Simulation summary

At the r2SCAN level, the (1 0 0) intermetallic RhPdGa surface [I4mm] (thickness t = 11.6 Å) shows a surface energy σ of 2.0 J m⁻².
According to BEEF-vdW, the (0 1 0) intermetallic Pt5Cu7 surface [C2/m] (thickness t = 12.1 Å) (remark: doubtful: it includes the strain energy of another functional's geometry) has a surface energy σ of 1.6 J m⁻².
At the PBEsol level, the (1 0 0) intermetallic Mg3La2Pd2 surface [C2/m] (thickness t = 4.8 Å) shows a surface energy σ of 1.1 J m⁻².
According to r2SCAN, the (1 1 0) face of calcium titanium tin oxide (Ca2Ti2SnO8) [C2/m] (thickness t = 10.5 Å) has a surface energy σ of 1.0 J m⁻².
According to PBEsol+D3, the (0 1 0) Hg2SeTe2Zn surface [Cm] (thickness t = 6.6 Å) (remark: doubtful: it includes the strain energy of another functional's geometry) has a surface energy σ of 0.5 J m⁻².
At the PBEsol level, the (0 1 0) Al2Ga2NP3 surface [Cm] (thickness t = 3.7 Å) shows a surface energy σ of 0.7 J m⁻².
According to vdW-DF3-opt2, the (0 0 1) intermetallic Nb5In2 surface [C2/m] (thickness t = 14.7 Å) (remark: doubtful: it includes the strain energy of another functional's geometry) has a surface energy σ of 2.2 J m⁻².
At the r2SCAN level, the (001) surface of Nb6Mo5Pt [Immm] (6.8 Å film) shows a surface energy σ of 3.1 J m⁻².
At the HSE06 level, the (0 1 0) Al3As5BGa surface [Imm2] (thickness t = 7.7 Å) shows a surface energy σ of 0.7 J m⁻².
According to HSE06, the (11-20) intermetallic Ir3Ni surface [P-6m2] (thickness t = 6.7 Å) (remark: doubtful: it includes the strain energy of another functional's geometry) has a surface energy σ of 2.9 J m⁻².
At the vdW-DF2 level, the (1 1 0) GeOZr3 surface [Cmcm] (thickness t = 10.1 Å) (remark: doubtful: it includes the strain energy of another functional's geometry) shows a surface energy σ of 1.4 J m⁻².
According to r2SCAN, the (11-20) intermetallic CoPd2Ni4 surface [R3m] (thickness t = 5.1 Å) has a surface energy σ of 2.0 J m⁻².
According to r2SCAN, the (1 0 0) CdHg4S2Se3 surface [I-4m2] (thickness t = 8.5 Å) has a surface energy σ of 0.2 J m⁻².
At the HSE03 level, the (10-10) intermetallic IrRhPd surface [P-3m1] (thickness t = 9.4 Å) (remark: doubtful: it includes the strain energy of another functional's geometry) shows a surface energy σ of 2.3 J m⁻².
According to r2SCAN+SOC, the (0 0 1) face of scandium titanium niobium germanide (Sc2TiNbGe2) [P-4m2] (thickness t = 7.3 Å) has a surface energy σ of 1.0 J m⁻².
According to r2SCAN+SOC, the (10-10) face of barium copper phosphide (Ba2Cu6P3) [P-62m] (thickness t = 13.3 Å) (remark: doubtful: it includes the strain energy of another functional's geometry) has a surface energy σ of 0.6 J m⁻².